Calculated properties

r2SCAN+rVV10 shifted to the HSE06 gap predicts that La6TcBr10 [P-1] has a refractive index at 589 nm (at 42° from a) of 2.38, a refractive index at 589 nm (at 30° from b) of 2.37 and a refractive index at 589 nm (at 19° from c) of 2.73.